Relaxed structures from a DFT study of interstitial C near the interface of SiO2 on 4H-SiC(11-20)

They can include metastable forms and reference structures, such as a clean host or a free molecule. Learned potentials proposed many of the starting structures, and made any amorphous part.

A periodic cell (C161H8O114Si212, charge +2), relaxed in HSE06:
495
Lattice="10.6618 10.0772 0 -10.6618 10.0772 0 0.455 0.5969 26.1351" pbc="T T T"
C -6.149 7.08 0.647
C -4.257 9.526 0.604
C 6.521 9.516 0.565
Si 2.817 10.218 0.632
C -7.846 12.136 0.59
C 2.846 12.134 0.598
C -2.554 12.18 0.554
C 8.105 12.234 0.57
C 0.911 4.502 0.75
Si 4.588 5.194 0.738
C 4.557 7.08 0.67
C -0.606 7.217 0.747
Si -4.341 7.629 0.658
Si 6.345 7.627 0.656
Si -7.866 10.221 0.67
Si -2.545 10.273 0.73
Si 4.557 15.265 0.732
Si 1.064 2.635 0.797
C -4.34 4.61 0.83
Si -0.76 5.359 0.798
C 1.091 9.504 0.756
C -9.633 9.575 0.801
Si 8.18 10.341 0.761
Si 1.042 12.657 0.78
Si -4.32 12.81 0.781
Si 6.323 12.822 0.791
C 0.946 14.544 0.802
C -4.305 14.682 0.836
Si 1.142 17.82 0.849
Si 1.181 7.665 0.89
Si -0.727 15.282 0.929
C -0.52 17.114 1.202
C 0.109 2.036 2.229
Si -1.657 2.75 2.167
C 3.685 4.544 2.245
C -3.404 7.111 2.215
C 7.233 7.094 2.244
Si -6.946 7.714 2.243
Si -1.619 7.765 2.239
C -6.989 9.613 2.209
C -1.649 9.647 2.241
C 3.701 9.605 2.194
Si -5.208 10.222 2.167
Si 0.131 10.225 2.234
Si 5.48 10.223 2.161
Si -6.959 12.743 2.209
Si -1.653 12.74 2.182
Si 3.698 12.735 2.197
Si 0.125 0.154 2.315
C -1.638 4.628 2.284
Si 1.912 5.15 2.296
Si -3.423 5.231 2.319
Si 3.72 7.703 2.257
C 9.007 9.671 2.294
C -5.204 12.111 2.257
C 0.121 12.105 2.272
C 5.468 12.111 2.267
C -1.67 14.612 2.338
C 3.679 14.627 2.252
Si 1.908 15.223 2.293
Si -3.425 15.277 2.345
C 1.947 17.127 2.341
Si -1.73 17.893 2.323
C 1.982 7.015 2.371
C -4.314 9.607 3.727
C 6.355 9.612 3.737
C -7.873 12.128 3.743
C -2.542 12.131 3.745
C 2.798 12.126 3.744
C 8.133 12.17 3.736
Si 1.015 2.678 3.801
C -4.317 4.572 3.818
C 1.012 4.552 3.814
Si -0.756 5.216 3.821
Si 4.569 5.19 3.801
C -6.068 7.092 3.767
C -0.75 7.11 3.786
C 4.599 7.088 3.785
Si -4.291 7.726 3.765
Si 1.034 7.708 3.829
Si 6.35 7.728 3.793
C -9.634 9.599 3.81
C 1.038 9.594 3.764
Si -7.857 10.237 3.774
Si -2.539 10.247 3.777
Si 2.812 10.233 3.752
Si 8.111 10.285 3.809
Si -4.317 12.743 3.799
Si 1.016 12.737 3.802
Si 6.346 12.761 3.797
C -4.324 14.636 3.833
C 1.019 14.628 3.823
Si -0.753 15.239 3.839
Si 4.572 15.269 3.792
C -0.727 17.153 3.778
Si 1.047 17.791 3.838
Si 0.13 0.163 5.345
C 0.123 2.051 5.318
Si -1.648 2.697 5.309
C -1.645 4.579 5.336
C 3.681 4.564 5.324
Si -3.423 5.205 5.344
Si 1.91 5.196 5.348
C -3.415 7.099 5.305
C 1.917 7.088 5.349
C 7.247 7.094 5.314
Si -6.961 7.716 5.316
Si -1.64 7.726 5.324
Si 3.69 7.717 5.321
C -6.973 9.605 5.3
C -1.647 9.613 5.306
C 3.687 9.605 5.296
C 9.01 9.619 5.319
Si -5.198 10.235 5.295
Si 0.136 10.232 5.313
Si 5.456 10.241 5.298
C -5.206 12.127 5.321
C 0.127 12.125 5.327
C 5.462 12.132 5.319
Si -1.65 12.748 5.309
Si -6.98 12.754 5.307
Si 3.683 12.752 5.301
C 3.686 14.643 5.321
C 1.924 17.164 5.346
Si -1.664 17.815 5.343
C -1.65 14.64 5.35
Si -3.426 15.271 5.354
Si 1.915 15.266 5.35
C -6.076 7.094 6.839
C 4.583 7.093 6.844
Si -4.303 7.722 6.847
C -4.311 9.609 6.831
C 1.02 9.609 6.85
C 6.348 9.611 6.834
Si -7.864 10.239 6.849
Si -2.535 10.24 6.849
Si 2.795 10.239 6.843
C -7.872 12.132 6.835
C -2.54 12.133 6.844
C 2.793 12.132 6.833
C 8.124 12.139 6.839
C -0.744 17.171 6.84
Si 1.016 2.683 6.868
C -4.309 4.571 6.867
C 1.019 4.568 6.871
Si -0.753 5.207 6.87
Si 4.575 5.199 6.865
C -0.75 7.1 6.854
Si 1.025 7.721 6.875
Si 6.351 7.723 6.857
C -9.641 9.609 6.863
Si 8.12 10.248 6.862
Si -4.316 12.755 6.864
Si 1.016 12.753 6.869
Si 6.346 12.761 6.863
C -4.313 14.645 6.873
C 1.022 14.643 6.873
Si -0.752 15.271 6.874
Si 4.579 15.276 6.861
Si 1.032 17.798 6.875
C 0.124 2.061 8.4
Si -1.65 2.688 8.389
C -1.642 4.574 8.391
C 3.687 4.569 8.391
Si -3.416 5.205 8.4
Si 1.914 5.203 8.409
C -3.411 7.099 8.377
C 1.919 7.098 8.398
C 7.25 7.098 8.378
Si -6.965 7.719 8.378
Si -1.637 7.725 8.392
Si 3.692 7.72 8.382
C -6.977 9.608 8.376
C -1.648 9.613 8.38
C 3.682 9.608 8.375
C 9.013 9.613 8.383
Si -5.202 10.241 8.381
Si 0.127 10.243 8.394
Si 5.455 10.243 8.383
C -5.207 12.134 8.393
C 0.124 12.137 8.404
C 5.456 12.136 8.391
Si -6.982 12.758 8.381
Si -1.651 12.76 8.392
Si 3.679 12.758 8.378
C -1.643 14.65 8.395
C 3.689 14.646 8.388
Si -3.417 15.279 8.404
Si 1.916 15.277 8.409
C 1.92 17.174 8.394
Si -1.643 17.805 8.392
Si 0.127 20.323 8.402
C -4.302 4.573 9.931
C 1.028 4.574 9.941
Si -0.745 5.208 9.923
Si 4.584 5.201 9.93
C -6.069 7.094 9.894
C -0.738 7.102 9.917
C 4.592 7.094 9.898
Si -4.295 7.725 9.914
Si 1.032 7.727 9.935
Si 6.364 7.725 9.918
C -9.649 9.618 9.93
C -4.316 9.614 9.913
C 1.012 9.618 9.928
C 6.344 9.614 9.914
Si -7.871 10.24 9.919
Si -2.54 10.245 9.919
Si 2.789 10.24 9.918
Si 8.119 10.246 9.922
C -7.877 12.132 9.9
C -2.545 12.139 9.922
C 2.785 12.132 9.899
C 8.117 12.139 9.916
Si -4.32 12.761 9.94
Si 6.342 12.763 9.938
C -4.304 14.65 9.933
C 1.028 14.65 9.939
Si -0.745 15.281 9.925
Si 4.585 15.278 9.927
C -0.737 17.177 9.909
Si 1.033 17.804 9.931
Si 1.013 2.688 9.951
Si 1.012 12.762 9.952
C -1.628 4.579 11.448
C -3.379 7.104 11.436
C 7.282 7.103 11.437
Si -6.956 7.712 11.424
Si 3.705 7.712 11.43
C -6.984 9.602 11.448
C -1.655 9.622 11.448
C 3.678 9.602 11.45
C 9.007 9.621 11.446
Si -6.995 12.757 11.434
Si 3.666 12.756 11.431
C -1.628 14.655 11.45
C 0.109 2.08 11.503
Si -1.661 2.692 11.453
C 3.696 4.561 11.459
Si -3.404 5.207 11.463
Si 1.931 5.21 11.478
C 1.931 7.103 11.458
Si -1.61 7.736 11.457
Si -5.221 10.251 11.451
Si 0.12 10.257 11.472
Si 5.44 10.252 11.453
C -5.22 12.143 11.475
C 5.441 12.143 11.473
C 0.109 12.156 11.506
Si -1.66 12.767 11.461
C 3.696 14.638 11.454
Si -3.405 15.284 11.464
Si 1.931 15.286 11.475
C 1.931 17.179 11.451
Si -1.612 17.812 11.454
Si 0.119 20.335 11.472
C -6.009 7.036 12.888
C 4.652 7.037 12.896
Si -4.277 7.742 12.948
C -7.93 12.113 12.906
C 2.733 12.112 12.905
C -4.284 4.572 13.011
C 1.082 4.625 13.046
Si -0.71 5.236 12.961
Si 4.598 5.16 13.003
C -0.705 7.117 12.995
Si 1.076 7.747 13.011
Si 6.385 7.742 12.95
C -4.358 9.632 12.978
C 1 9.622 13.002
C 6.305 9.632 12.979
Si -7.898 10.234 12.983
Si -2.58 10.229 12.98
Si 2.766 10.234 12.985
Si 8.082 10.228 12.978
C -2.58 12.125 12.986
C 8.079 12.125 12.971
Si -4.333 12.765 13.031
Si 6.327 12.766 13.029
C -4.283 14.649 13.012
C 1.082 14.699 13.041
Si 4.598 15.237 12.998
Si -0.709 15.309 12.962
C -0.704 17.191 12.988
Si 1.076 17.823 13.002
C 0.999 19.698 12.999
Si 1.015 2.727 13.056
Si 1.016 12.802 13.057
Si -1.69 2.738 14.408
Si -6.801 7.687 14.385
Si 3.865 7.688 14.398
Si -7.095 12.676 14.429
Si 3.569 12.675 14.427
Si -1.685 12.813 14.431
C -1.625 4.617 14.461
Si -3.377 5.307 14.488
C -3.401 7.167 14.495
C 2.08 7.214 14.533
C 7.266 7.166 14.493
Si -1.641 7.706 14.518
C -6.948 9.529 14.474
C 3.718 9.53 14.479
C -1.675 9.561 14.457
C 8.988 9.561 14.454
Si 0.033 10.224 14.501
Si 10.695 10.221 14.499
C -1.622 14.693 14.465
Si -3.37 15.384 14.486
C 2.078 17.288 14.516
Si -1.637 17.783 14.514
C 0.052 2.042 14.574
C 3.725 4.502 14.585
Si 1.994 5.333 14.596
Si -5.22 10.228 14.566
Si 5.447 10.228 14.57
C -5.307 12.124 14.556
C 0.059 12.121 14.582
C 5.357 12.124 14.557
C 3.725 14.578 14.577
Si 1.995 15.408 14.587
H -2.168 9.938 15.361
H 8.495 9.936 15.358
H -7.79 12.164 15.627
H 2.874 12.165 15.624
O -5.904 7.275 15.72
O 4.77 7.277 15.731
O -4.231 5.014 15.847
O 0.959 5.067 15.82
O -0.962 6.928 15.839
O -7.605 9.485 15.779
O -4.464 9.478 15.817
O 0.561 9.475 15.85
O 3.061 9.493 15.784
O 6.206 9.476 15.821
O -5.184 12.773 15.85
O -4.221 15.09 15.846
O 0.964 15.142 15.812
O -0.956 17.006 15.833
O 0.561 19.546 15.847
Si -0.647 5.321 15.898
O 8.428 12.428 15.917
O 5.47 12.775 15.851
Si -0.641 15.399 15.898
Si 1.785 18.491 15.941
O 0.312 2.446 15.96
Si -4.373 7.835 15.963
Si 6.306 7.833 15.968
Si 1.788 8.427 15.954
O -2.206 12.427 15.953
O 0.335 12.521 15.967
Si -5.661 14.361 15.974
Si 4.989 14.363 15.975
Si -1.011 2.82 16.895
Si -0.973 12.898 16.923
O -1.074 4.432 17.196
O -1.056 14.515 17.201
O 1.673 17.691 17.327
O 4.399 4.614 17.422
O -3.748 7.526 17.432
O 6.961 7.52 17.428
O 1.677 7.667 17.364
O 4.358 14.686 17.411
O -1.06 2.06 18.281
O -0.972 12.167 18.327
Si -3.524 8.171 18.912
Si 7.204 8.184 18.899
O 8.615 8.999 18.913
Si 1.736 17.906 18.921
Si 1.72 7.885 18.957
O -2.074 8.904 18.977
Si -6.063 14.389 18.982
Si 4.54 14.393 18.976
O 5.869 9.067 19.145
O -7.352 8.072 19.198
O -4.823 9.117 19.153
O 3.3 8.096 19.261
O 0.61 9.006 19.34
O -6.405 12.854 19.276
O 3.955 12.952 19.319
O 0.644 19.053 19.28
O 6.104 14.412 19.358
O -4.538 14.61 19.446
O 3.762 10.492 19.607
O -7.019 10.453 19.67
O 3.631 5.249 19.841
O 1.391 16.606 19.833
Si -1.356 2.173 19.852
O 1.382 6.585 19.868
Si -6.274 9.062 19.857
Si 4.427 9.075 19.859
Si -1.364 12.252 19.885
O 3.744 15.464 19.859
Si -0.8 19.385 19.917
Si -0.851 9.272 19.992
O 1.832 2.254 20.125
O -3.5 7.127 20.14
O -2.901 12.664 20.101
O 7.327 7.189 20.167
Si -7.278 11.906 20.215
O 7.769 12.565 20.183
Si 3.302 11.851 20.261
O 1.708 12.056 20.29
O 9.762 10.832 20.43
O -1.05 10.796 20.46
O -0.477 3.32 20.57
Si 6.868 13.813 20.646
O -0.487 13.324 20.711
Si -3.749 13.903 20.67
Si 2.457 5.794 20.784
Si 2.462 15.819 20.767
Si 0.996 3.143 21.166
O -2.933 4.911 21.32
Si 0.987 13.09 21.297
O -0.934 18.577 21.299
O -0.925 8.472 21.389
O -6.072 8.671 21.412
O 4.629 8.73 21.426
O 1.762 14.5 21.367
O -2.843 15.035 21.368
O 1.66 4.572 21.473
Si -3.497 6.397 21.576
Si -3.359 16.537 21.607
O 3.74 11.869 21.818
O -6.9 11.976 21.783
O -4.772 13.416 21.807
O 5.811 13.368 21.765
O 3.127 6.644 21.988
O 3.017 16.697 22.014
O -5.002 6.399 22.182
O 5.787 6.494 22.186
Si -6.267 7.391 22.369
Si 4.485 7.436 22.377
O 0.957 2.409 22.633
O -2.545 7.042 22.713
Si 5.022 12.313 22.665
Si -5.61 12.352 22.653
Si -1.664 8.387 22.809
O 0.976 12.436 22.791
O -2.394 17.165 22.766
Si -1.548 18.535 22.768
O -9.094 9.56 23.025
O -4.728 11.062 22.99
O 5.973 11.052 22.966
O -2.658 9.606 23.159
O 8.128 9.655 23.198
O -0.272 18.605 23.827
C 0.715 19.548 23.846
O -6.287 7.903 23.907
O 4.43 7.909 23.918
Si -3.452 10.77 23.934
Si 7.248 10.799 23.902
Si 0.893 3.179 24.018
O -0.529 8.286 23.97
O -2.548 12.124 23.967
O 8.16 12.141 23.968
O -6.114 12.996 24.044
O 4.564 12.963 24.062
O -0.558 3.804 24.208
Si 0.882 13.221 24.187
O -0.579 13.911 24.175
O 2.223 4 24.398
O 2.25 14.093 24.367
O -3.059 4.572 24.456
O -2.969 14.678 24.51
Si -2.007 3.345 24.814
Si -1.979 13.377 24.801
Si 3.673 3.658 25.141
Si 3.659 13.726 25.138
O 0.898 2.14 25.361
Si 3.971 8.347 25.384
Si -6.729 8.354 25.365
Si -0.352 8.973 25.41
O -4.182 10.502 25.392
O 6.579 10.482 25.364
Si 0.514 20.63 25.447
Si -2.918 5.812 25.522
O -3.248 7.422 25.465
O 7.422 7.432 25.463
O 0.982 9.933 25.549
O -6.839 9.992 25.509
O 3.902 9.982 25.499
O 4.32 5.083 25.567
O -1.503 10.105 25.55
O 0.801 12.488 25.636
O 4.317 15.161 25.554
Si -2.844 15.92 25.555
O -1.314 5.668 25.711
O 2.487 7.732 25.714
O 9.59 10.414 25.667
H -4.634 12.993 25.739
H 6.04 12.962 25.746
O 2.382 17.905 25.652
O -1.221 15.971 25.764
H 1.899 5.513 26.028
H 1.86 15.572 26.044

A periodic cell (C161H8O114Si212, charge +1, net moment 1 μB), relaxed in HSE06:
495
Lattice="10.6618 10.0772 0 -10.6618 10.0772 0 0.455 0.5969 26.1351" pbc="T T T"
C -2.559 12.178 0.549
C -4.258 9.521 0.61
C 6.529 9.503 0.563
Si 2.817 10.222 0.631
C -7.845 12.132 0.593
C 2.838 12.137 0.595
C 8.103 12.228 0.573
Si 4.586 5.189 0.74
C -6.147 7.079 0.652
C 4.568 7.076 0.667
C -0.603 7.215 0.748
Si -4.344 7.625 0.664
Si 6.371 7.608 0.661
Si -7.873 10.211 0.675
Si -2.548 10.275 0.729
Si 4.553 15.267 0.732
Si 1.065 2.627 0.8
C 0.911 4.498 0.75
C -4.342 4.607 0.832
Si -0.758 5.356 0.801
C 1.091 9.506 0.755
C -9.628 9.566 0.804
Si 8.19 10.325 0.767
Si 1.033 12.678 0.777
Si -4.327 12.799 0.786
Si 6.323 12.818 0.792
C 0.94 14.559 0.796
C -4.318 14.667 0.839
Si 1.096 17.786 0.832
Si 1.185 7.666 0.891
Si -0.739 15.333 0.876
C -0.578 17.146 1
C 0.109 2.032 2.232
Si -1.656 2.743 2.167
C 3.683 4.542 2.248
C -3.402 7.108 2.218
C 7.252 7.093 2.245
Si -6.965 7.706 2.249
Si -1.618 7.766 2.24
C -6.99 9.61 2.215
C -1.648 9.648 2.239
C 3.703 9.604 2.192
Si -5.213 10.218 2.17
Si 0.13 10.232 2.231
Si 5.486 10.215 2.158
Si -6.96 12.739 2.212
Si 3.695 12.739 2.194
Si -1.65 12.766 2.171
C 3.674 14.629 2.25
Si 0.126 0.143 2.311
C -1.638 4.624 2.284
Si 1.912 5.148 2.296
Si -3.423 5.228 2.32
Si 3.729 7.701 2.255
C 9.016 9.651 2.291
C -5.205 12.105 2.266
C 0.119 12.112 2.269
C 5.465 12.107 2.265
C -1.658 14.637 2.322
Si 1.898 15.242 2.285
Si -3.417 15.282 2.337
C 1.946 17.136 2.328
Si -1.656 17.839 2.3
C 1.986 7.015 2.37
C -4.311 9.606 3.729
C 6.359 9.609 3.737
Si 2.813 10.236 3.749
C -7.874 12.127 3.746
C -2.539 12.139 3.74
C 2.795 12.128 3.742
C 8.134 12.162 3.736
Si 1.014 2.675 3.8
C -4.318 4.568 3.819
C 1.011 4.551 3.815
Si -0.755 5.214 3.82
Si 4.574 5.191 3.799
C -6.064 7.093 3.77
C -0.747 7.11 3.786
C 4.606 7.089 3.785
Si -4.292 7.725 3.767
Si 1.037 7.709 3.826
Si 6.369 7.722 3.785
C -9.634 9.599 3.813
C 1.038 9.596 3.761
Si -7.861 10.233 3.774
Si -2.538 10.254 3.772
Si 8.123 10.267 3.802
Si -4.315 12.747 3.798
Si 1.013 12.749 3.797
Si 6.348 12.756 3.794
C -4.322 14.636 3.831
C 1.014 14.637 3.821
Si -0.759 15.272 3.834
Si 4.57 15.271 3.788
C -0.758 17.177 3.827
Si 1.024 17.782 3.828
Si 0.127 0.159 5.342
C 0.123 2.051 5.32
Si -1.649 2.692 5.306
C -1.645 4.577 5.336
C 3.682 4.565 5.324
Si -3.423 5.204 5.342
Si 1.911 5.196 5.345
C -3.412 7.099 5.307
C 1.919 7.09 5.348
C 7.248 7.096 5.323
Si -6.966 7.715 5.312
Si -1.639 7.727 5.321
Si 3.695 7.717 5.316
C -6.973 9.605 5.302
C -1.646 9.615 5.304
C 3.688 9.605 5.294
C 9.01 9.618 5.328
Si -5.199 10.235 5.293
Si 0.137 10.237 5.309
Si 5.46 10.239 5.294
C -5.205 12.127 5.322
C 0.127 12.128 5.325
C 5.462 12.131 5.319
Si -6.98 12.754 5.305
Si -1.649 12.757 5.304
Si 3.683 12.754 5.297
C -1.649 14.644 5.349
C 3.685 14.643 5.32
Si 1.911 15.272 5.344
C 1.921 17.167 5.345
Si -1.646 17.803 5.35
Si -3.423 15.276 5.352
C -6.077 7.094 6.84
C 4.582 7.094 6.845
Si -4.303 7.722 6.845
C -4.31 9.609 6.832
C 1.02 9.61 6.848
C 6.348 9.611 6.836
Si -7.865 10.238 6.847
Si -2.534 10.243 6.845
Si 2.797 10.24 6.839
C -7.871 12.132 6.836
C -2.539 12.135 6.842
C 2.793 12.133 6.832
C 8.123 12.14 6.841
Si 1.016 2.682 6.865
C -4.31 4.571 6.867
C 1.02 4.569 6.871
Si -0.753 5.207 6.867
Si 4.577 5.2 6.862
C -0.748 7.101 6.853
Si 1.027 7.722 6.872
Si 6.355 7.722 6.854
C -9.641 9.609 6.865
Si 8.122 10.246 6.859
Si -4.315 12.756 6.862
Si 1.016 12.757 6.865
Si 6.346 12.76 6.86
C -4.313 14.645 6.874
C 1.021 14.645 6.873
Si -0.753 15.278 6.874
Si 4.577 15.277 6.857
C -0.747 17.175 6.869
Si 1.028 17.796 6.874
C 0.123 2.061 8.402
Si -1.651 2.688 8.387
C -1.642 4.575 8.391
C 3.687 4.569 8.392
Si -3.416 5.206 8.397
Si 1.915 5.204 8.406
C -3.411 7.1 8.377
C 1.919 7.099 8.398
C 7.25 7.099 8.383
Si -6.966 7.72 8.376
Si -1.637 7.726 8.388
Si 3.693 7.721 8.379
C -6.976 9.608 8.377
C -1.648 9.614 8.379
C 3.682 9.609 8.375
C 9.012 9.615 8.388
Si -5.202 10.241 8.378
Si 0.128 10.245 8.39
Si 5.456 10.243 8.38
C -5.206 12.135 8.394
C 0.124 12.138 8.403
C 5.456 12.137 8.392
Si -6.982 12.758 8.379
Si -1.651 12.762 8.389
Si 3.679 12.758 8.375
C -1.643 14.65 8.397
C 3.689 14.647 8.388
Si -3.417 15.281 8.402
Si 1.915 15.279 8.405
C 1.921 17.175 8.397
Si -1.638 17.802 8.399
Si 0.126 20.322 8.4
Si 1.012 2.688 9.948
C -4.302 4.574 9.931
C 1.028 4.575 9.941
Si -0.745 5.208 9.921
Si 4.584 5.202 9.928
C -6.068 7.095 9.895
C -0.738 7.102 9.916
C 4.591 7.095 9.899
Si -4.295 7.725 9.912
Si 1.032 7.728 9.932
Si 6.365 7.726 9.916
C -9.649 9.619 9.932
C -4.315 9.615 9.913
C 1.012 9.619 9.927
C 6.344 9.616 9.916
Si -7.872 10.24 9.917
Si -2.54 10.245 9.916
Si 2.789 10.241 9.915
Si 8.12 10.246 9.921
C -7.877 12.132 9.901
C -2.545 12.139 9.922
C 2.784 12.132 9.899
C 8.116 12.14 9.917
Si -4.32 12.762 9.938
Si 1.011 12.764 9.949
Si 6.341 12.763 9.936
C -4.304 14.65 9.934
C 1.028 14.651 9.94
Si -0.745 15.283 9.925
Si 4.585 15.279 9.924
C -0.738 17.178 9.922
Si 1.033 17.804 9.931
C -1.628 4.58 11.448
C -3.379 7.105 11.437
C 7.281 7.104 11.44
Si -6.956 7.712 11.423
Si 3.704 7.713 11.428
C -6.984 9.602 11.449
C -1.655 9.622 11.447
C 3.677 9.603 11.45
C 9.006 9.621 11.45
Si -5.22 10.251 11.449
Si -6.995 12.757 11.432
Si 3.666 12.757 11.429
C 0.109 2.081 11.504
Si -1.661 2.692 11.451
C 3.696 4.562 11.459
Si -3.404 5.208 11.46
Si 1.931 5.21 11.476
C 1.931 7.104 11.457
Si -1.61 7.736 11.454
Si 0.12 10.258 11.469
Si 5.44 10.252 11.451
C -5.22 12.143 11.475
C 5.441 12.144 11.474
C 0.109 12.157 11.506
Si -1.661 12.768 11.459
C 3.696 14.639 11.454
C -1.629 14.655 11.452
Si -3.405 15.285 11.463
Si 1.931 15.286 11.473
C 1.932 17.18 11.453
Si -1.611 17.812 11.458
Si 0.119 20.336 11.472
C -6.009 7.037 12.889
C 4.652 7.037 12.896
Si -4.277 7.742 12.946
Si 6.385 7.742 12.949
C -7.93 12.114 12.907
C 2.733 12.113 12.905
C -4.283 4.572 13.01
C 1.082 4.625 13.045
Si -0.71 5.237 12.959
Si 4.598 5.161 13.002
C -0.705 7.117 12.994
Si 1.076 7.747 13.009
C -4.357 9.632 12.978
C 1 9.623 13.001
C 6.304 9.632 12.98
Si -7.897 10.234 12.982
Si -2.579 10.229 12.978
Si 2.766 10.234 12.983
Si 8.082 10.229 12.979
C -2.58 12.126 12.988
C 8.078 12.126 12.972
Si -4.333 12.766 13.03
Si 6.326 12.767 13.028
C -4.283 14.649 13.013
C 1.082 14.7 13.041
Si 4.598 15.237 12.996
Si -0.709 15.31 12.962
C -0.704 17.192 12.995
Si 1.076 17.823 13.003
C 0.999 19.699 13.001
Si 1.015 2.727 13.054
Si 1.016 12.803 13.055
Si -1.69 2.739 14.407
Si -6.8 7.687 14.384
Si 3.864 7.688 14.396
Si -7.095 12.677 14.428
Si 3.569 12.676 14.426
Si -1.685 12.813 14.432
C -1.625 4.618 14.46
Si -3.377 5.308 14.486
C -3.4 7.168 14.495
C 2.08 7.215 14.532
C 7.265 7.167 14.494
Si -1.641 7.707 14.516
C -6.947 9.529 14.474
C 3.717 9.53 14.478
C -1.675 9.562 14.456
C 8.987 9.562 14.457
Si 0.033 10.224 14.498
Si 10.695 10.221 14.499
C -1.623 14.693 14.467
Si -3.371 15.385 14.485
C 2.08 17.289 14.518
Si -1.638 17.783 14.516
C 0.052 2.042 14.574
C 3.725 4.503 14.584
Si 1.993 5.334 14.594
Si -5.219 10.228 14.564
Si 5.446 10.228 14.569
C -5.308 12.125 14.555
C 0.059 12.121 14.582
C 5.357 12.125 14.557
C 3.725 14.579 14.576
Si 1.995 15.409 14.586
H -2.168 9.939 15.359
H 8.495 9.938 15.361
H -7.788 12.166 15.627
H 2.875 12.167 15.624
O -5.902 7.276 15.721
O 4.768 7.278 15.731
O -4.23 5.015 15.846
O 0.96 5.068 15.82
O -0.962 6.929 15.838
O -7.605 9.485 15.78
O -4.463 9.479 15.817
O 0.56 9.476 15.849
O 3.06 9.494 15.784
O 6.204 9.477 15.821
O -5.183 12.774 15.85
O -4.221 15.091 15.846
O 0.963 15.144 15.812
O -0.959 17.006 15.839
O 0.562 19.545 15.848
Si -0.647 5.322 15.896
O 8.428 12.431 15.918
O 5.471 12.776 15.851
Si -0.642 15.4 15.899
Si 1.786 18.491 15.942
O 0.313 2.448 15.961
Si -4.371 7.836 15.963
Si 6.304 7.833 15.967
Si 1.787 8.428 15.952
O -2.203 12.426 15.955
O 0.337 12.521 15.967
Si -5.662 14.362 15.973
Si 4.99 14.364 15.973
Si -1.01 2.822 16.895
Si -0.97 12.898 16.924
O -1.074 4.434 17.195
O -1.054 14.515 17.203
O 1.676 17.69 17.329
O 4.398 4.615 17.421
O -3.744 7.526 17.431
O 6.957 7.519 17.426
O 1.675 7.666 17.361
O 4.361 14.69 17.41
O -1.058 2.064 18.281
O -0.964 12.168 18.329
Si -3.52 8.168 18.913
Si 7.203 8.181 18.898
O 8.613 8.997 18.906
Si 1.737 17.906 18.923
Si 1.721 7.88 18.955
O -2.071 8.903 18.978
Si -6.063 14.389 18.981
Si 4.544 14.394 18.976
O 5.869 9.066 19.144
O -7.351 8.075 19.198
O -4.82 9.112 19.152
O 3.301 8.094 19.256
O 0.611 9 19.34
O -6.425 12.859 19.273
O 3.967 12.949 19.311
O 0.642 19.051 19.277
O 6.108 14.414 19.357
O -4.534 14.593 19.439
O 3.76 10.489 19.595
O -7.008 10.455 19.668
O 3.645 5.261 19.841
O 1.397 16.607 19.837
Si -1.355 2.173 19.853
O 1.385 6.579 19.863
Si -6.27 9.061 19.86
Si 4.426 9.074 19.856
Si -1.354 12.252 19.889
O 3.746 15.462 19.857
Si -0.804 19.382 19.915
Si -0.849 9.269 19.996
O 1.823 2.236 20.13
O -3.493 7.123 20.139
O -2.891 12.661 20.102
O 7.324 7.183 20.161
Si -7.283 11.903 20.219
O 7.769 12.563 20.18
Si 3.309 11.85 20.253
O 1.716 12.062 20.277
O 9.76 10.829 20.425
O -1.042 10.793 20.459
O -0.476 3.319 20.572
Si 6.868 13.811 20.648
O -0.477 13.321 20.715
Si -3.747 13.894 20.671
Si 2.462 5.792 20.782
Si 2.469 15.82 20.772
Si 0.996 3.135 21.171
O -2.93 4.907 21.319
Si 0.999 13.085 21.299
O -0.945 18.571 21.29
O -0.925 8.47 21.392
O -6.068 8.67 21.412
O 4.623 8.73 21.424
O 1.769 14.499 21.366
O -2.848 15.033 21.363
O 1.67 4.562 21.461
Si -3.492 6.393 21.578
Si -3.363 16.535 21.605
O 3.747 11.864 21.807
O -6.904 11.976 21.784
O -4.774 13.4 21.8
O 5.809 13.367 21.762
O 3.122 6.647 21.988
O 3.026 16.698 22.016
O -4.998 6.399 22.179
O 5.78 6.493 22.177
Si -6.26 7.395 22.38
Si 4.482 7.437 22.379
O 0.955 2.407 22.637
O -2.536 7.032 22.711
Si -5.613 12.346 22.658
Si 5.02 12.312 22.667
Si -1.664 8.383 22.814
O 1.008 12.42 22.784
O -2.399 17.166 22.759
Si -1.552 18.536 22.766
O -9.089 9.562 23.029
O -4.741 11.048 22.991
O 5.97 11.052 22.969
O -2.671 9.593 23.155
O 8.122 9.656 23.186
O -0.273 18.607 23.81
C 0.717 19.546 23.848
O -6.268 7.911 23.911
O 4.43 7.912 23.917
Si -3.464 10.756 23.938
Si 7.248 10.797 23.905
Si 0.892 3.169 24.029
O -0.527 8.288 23.971
O -2.562 12.104 23.966
O 8.151 12.145 23.961
O -6.115 12.999 24.042
O 4.552 12.967 24.055
O -0.604 13.861 24.106
O -0.558 3.796 24.212
Si 0.871 13.213 24.179
O 2.224 3.994 24.396
O 2.239 14.091 24.36
O -3.055 4.571 24.459
O -3.036 14.638 24.48
Si -2.009 3.339 24.821
Si -1.998 13.374 24.787
Si 3.672 3.653 25.147
Si 3.648 13.73 25.137
O 0.903 2.133 25.366
Si 3.979 8.347 25.39
Si -6.729 8.359 25.372
Si -0.353 8.973 25.414
O -4.188 10.483 25.394
O 6.583 10.473 25.363
Si -2.917 5.809 25.528
O -3.245 7.42 25.469
O 7.449 7.396 25.472
O 0.979 9.937 25.548
O -6.828 9.999 25.512
O 3.904 9.983 25.499
O 4.317 15.16 25.549
Si -2.865 15.869 25.544
Si 0.515 20.614 25.459
O 4.312 5.083 25.567
O -1.508 10.099 25.551
O 9.585 10.435 25.646
O 0.785 12.503 25.636
O 2.396 17.912 25.64
O -1.312 5.667 25.712
O 2.492 7.736 25.714
H 6.04 12.961 25.746
O -1.257 15.767 25.731
H -4.652 12.969 25.756
H 1.9 5.509 26.029
H 1.871 15.58 26.044
